Task: estimate the r2SCAN on HSE06 geometries result for Fe_C in cubic diamond (carbon) (charge -1, spin 1/2, about C3v symmetry, nucleus: C with 4 C at 1.52 to 1.55 Å, 3.84 Å from the atom with the most spin, mean of 3 alike).
Answer: Voronoi spin population of the atom 0.018 electrons

Q: What does r2SCAN ΔSCF on r2SCAN+rVV10 geometries give for a C atom (in C3H9Si; bonded to 3 H and Si; one of 3 alike) of reacted SiMe3(OMe) (split into C3H9Si (on O) and CH3O (on Zr)) on clean (-111) face of ZrO2 in the monoclinic phase (coverage 0.75 per nm²) (remark: not checked against measurements; other products may be lower)?
A: The ΔEB(C 1s) relative to C bonded to 3 H and Si in the free SiMe3(OMe) molecule is -0.25 eV, the initial-state part of the C 1s shift (relative to C bonded to 3 H and Si in gaseous SiMe3(OMe)) is 0.81 eV and the final-state (screening) part of the C 1s shift (relative to C bonded to 3 H and Si in gaseous SiMe3(OMe)) is -1.06 eV.

Task: estimate the DFT (r2SCAN) result for Mg-substituted Ge (Fd-3m, dopant site fraction 3.12%, dopant density 1.4×10²¹ cm⁻³) (periodic array of neutral dopants, at the undoped r2SCAN lattice, no spin-orbit coupling, conduction band edge taken at L) (remark: not checked against measurements).
Answer: energy shift on doping of the lowest component of the split conduction band minimum 0.079 eV, Bloch spectral weight of the lowest-lying level of the split CB edge 71 %, energy of the second-lowest split conduction-band-edge level in the doped crystal relative to the undoped edge 0.534 eV and spectral weight of the second-lowest level of the split conduction band edge 12 %

Q: What does HSE06 on r2SCAN geometries give for an O atom (bonded to 1 In and 2 Ga; 2.84 Å from the defect) at interstitial H (charge +1; as a hydroxyl; nearest metals Ga at 2.4 Å, Ga at 2.5 Å, In at 3.0 Å, Ga at 3.2 Å and Ga at 3.3 Å) in amorphous In-Ga-O with In:Ga = 1:2 (remark: such values missed their lab check; a learned potential made the glass; includes a lasting rearrangement of the glass)?
A: The ¹⁷O quadrupolar coupling constant C_Q is 5.72 MHz.

Q: What does HSE06 on r2SCAN geometries give for an O atom (bonded to 2 In and 1 Ga; 2.31 Å from the defect) at an O vacancy holding one H (charge -1; as H on metal; the missing O was bonded to 1 In, 2 Ga and 1 Zn; nearest metals Ga at 1.6 Å, Ga at 1.8 Å, Zn at 2.5 Å, In at 2.8 Å and Ga at 3.3 Å) in amorphous mixed oxide of indium, gallium and zinc in the atomic proportions 2:3:1 (remark: such values missed their lab check; a learned potential made the glass; metals trap two of the electrons, and in HSE06 such forms are almost never as stable as charge +1)?
A: The ¹⁷O quadrupolar coupling constant C_Q is 5.75 MHz.

Task: estimate the hybrid DFT (HSE06) result for an In_Ge-S_Ge pair in germanium (at the measured lattice, charge 0, spin 1/2, about C3v symmetry, nucleus: Ge with 4 Ge at 2.45 Å, 6.1 Å from the atom with the most spin, mean of 6 alike) (remark: the cell is far too small for this state; sensitive to the k-mesh).
Answer: Voronoi spin population of the atom 0.013 electrons, PAW-sphere s spin population of the atom 0.005 electrons and Np↑ − Np↓ in the atom's PAW sphere 0.003 electrons

Task: estimate the LC-ωPBE-D3(BJ)/SMD//B3LYP-D4 result for the aqueous cleavage of the Zr-O bond of Zr(OH)3-OZr(OH)3 (a cluster model of ZrO2) by F⁻ (4 further explicit waters, etchant at 1 mol/L, a path on which the metal first binds the new group) (remark: this method missed its lab check; the metal has fewer neighbors than in many solids, so may react far more easily than its film; the metal may hold too few waters; ωB97M-V's barriers on metals are below measured ones; forms with a further bridge, which can be much lower, were left out).
Answer: largest free energy barrier at 25 °C measured from the reactants or any preceding minimum 53.2 kJ/mol and log10 of the Eyring rate constant per bond (s⁻¹) at 25 °C and 1 M etchant 3.5

Q: What does rev-vdW-DF2 give for an ordered monolayer of the phosphonic acid C10H6F17O3P (R-PO(OH)2 → RPO3H* + ½ H2, R = 1H,1H,2H,2H-perfluorodecyl) on pristine Cu(110) (3.72 molecules per nm², 2 per cell) (remark: this kind of calculation missed its lab check; such tilts were far too large)?
A: The tail tilt ⟨θ⟩ from the surface normal is 25 °.

Q: What does HSE06 on r2SCAN geometries give for a Ga atom (neighbours O at 1.83, 1.91, 1.94 and 2.23 Å; H at 1.63 Å; nearest metal In at 2.84 Å; 1.63 Å from the defect) at an O vacancy holding one H (charge -1; as H on metal; the missing O was bonded to 2 In, 1 Ga and 1 Zn; nearest metals Ga at 1.9 Å, Zn at 2.1 Å, In at 2.2 Å, In at 2.4 Å and In at 3.6 Å) in amorphous In-Ga-Zn oxide (In:Ga:Zn = 3:2:1) (remark: such values missed their lab check; a learned potential made the glass; it may ionize in a larger cell; metals trap two of the electrons, and in HSE06 such forms are almost never as stable as charge +1)?
A: The gallium-71 quadrupolar coupling C_Q is -24.8 MHz and the quadrupole asymmetry parameter η is 0.63.

Q: What does r2SCAN molecular dynamics give for one impact of a neutral 15 eV Ar atom on clean Si(100)-p(2×2) asymmetric-dimer surface after addition of 10.2 Cl/nm² (incident along the normal, aimed at a point 0.1 Å from the middle of the widest gap between the top atoms, on a line that passes 0.29 Å from Cl 1.1 Å below the top and 0.60 Å from Si 3.0 Å below the top, slab at 0 K) (remark: not checked against measurements; one trajectory, not a mean)?
A: The N_broken, slab bonds still broken between remaining atoms after relaxing is 2 and the post-relaxation number of new bonds between the remaining slab atoms is 2.

Q: What does TASK on r2SCAN geometries give for Al-site-doped AlP (F-43m) with 7.6×10²⁰ Mg atoms per cm³ (3.12% of that sublattice) (periodic array of neutral dopants, at the undoped r2SCAN lattice, no spin-orbit coupling) (remark: not checked against measurements)?
A: The shift caused by doping in the lowest of the levels split from the top of the valence band is -0.423 eV, the lowest-sublevel spectral weight of the split valence band edge Ev is 9 %, the Ev(doped) − Ev(undoped) for the second-lowest sublevel of the split edge is 0.088 eV and the spectral weight carried by the second-lowest component of the split valence band maximum is 91 %.

Task: estimate the hybrid DFT (HSE06) result for a C dangling bond (backed by three C, a C on a Si site of the top layer) with added O near the interface of SiO2 on the polar faces of 4H-SiC (model 4) (1.1 Å into the 4H-SiC from interface 1, the Si face, (0001), of 4H-SiC against SiO2) (remark: one site in one model; the site was built around H, so may be tight; a lower structure may be missing; the defect moves or rebonds away from this site; not checked against measurements).
Answer: passivation energy (negative if exothermic) relative to molecular O2, for EF at the 4H-SiC mid-gap -1.60 eV and passivation reaction energy (negative if exothermic) from H2O, releasing H2 (Fermi level at mid-gap of 4H-SiC) 1.02 eV